Computed values

platinum(111) deposited on K-terminated potassium magnesium fluoride (001) by r2SCAN+rVV10 => interface spacing 3.09 Å
iridium(111) deposited on zinc oxide (10$\bar{1}$0) by r2SCAN+rVV10 => interface spacing 2.18 Å
iron(110) deposited on potassium chloride (001) by r2SCAN+rVV10 => interface spacing 2.41 Å
Bi(0001) on SrO(001) (rock salt structure) by r2SCAN+rVV10 => interface spacing 3.16 Å
Rh(111) on SrHfO3(001) (orthorhombic perovskite structure) by r2SCAN+rVV10 => interface spacing 1.73 Å
CuPd(110) deposited on rutile-type titanium dioxide (101) by r2SCAN+rVV10 => interface spacing 1.95 Å
Mo(110) on HfO2(110) (polar orthorhombic hafnia structure) by r2SCAN+rVV10 => interface spacing 1.76 Å
nickel(001) deposited on vanadium pentoxide (001) by r2SCAN+rVV10 => interface spacing 1.37 Å
Sn(100) on BaO(001) (rock salt structure) by r2SCAN+rVV10 => interface spacing 2.82 Å
lead(111) deposited on Ti-terminated calcium titanate (010) by r2SCAN+rVV10 => interface spacing 2.69 Å
zinc(0001) deposited on baddeleyite-type zirconia(001) by r2SCAN+rVV10 => interface spacing 2.17 Å
platinum(111) deposited on rutile-type titanium dioxide (100) by r2SCAN+rVV10 => interface spacing 1.95 Å
silver(111) deposited on niobium nitride (110) by r2SCAN+rVV10 => interface spacing 2.38 Å
rhodium(001) deposited on polar orthorhombic hafnia-type hafnium oxide (100) by r2SCAN+rVV10 => interface spacing 1.56 Å
Cu(111) on Sr-ended SrHfO3(010) (orthorhombic perovskite structure) by r2SCAN+rVV10 => interface spacing 2.55 Å
tantalum(110) deposited on yttrium fluoride (010) by r2SCAN+rVV10 => interface spacing 2.27 Å
platinum(111) deposited on tetragonal zirconia-type hafnium oxide (101) by r2SCAN+rVV10 => interface spacing 2.05 Å
nickel(001) deposited on beryllium oxide (10$\bar{1}$0) by r2SCAN+rVV10 => interface spacing 2.05 Å
rhenium(0001) deposited on niobium pentoxide (100) by r2SCAN+rVV10 => interface spacing 1.46 Å
sodium(110) deposited on magnesium oxide (001) by r2SCAN+rVV10 => interface spacing 2.98 Å
lead(001) deposited on boron oxide (01$\bar{1}$1) by r2SCAN+rVV10 => interface spacing 3.06 Å
cobalt(0001) deposited on lithium chloride (001) by r2SCAN+rVV10 => interface spacing 2.71 Å
silver(111) deposited on bismuth oxide ($\bar{1}$01) by r2SCAN+rVV10 => interface spacing 2.33 Å
platinum(111) deposited on SnO2-terminated barium stannate (001) by r2SCAN+rVV10 => interface spacing 2.15 Å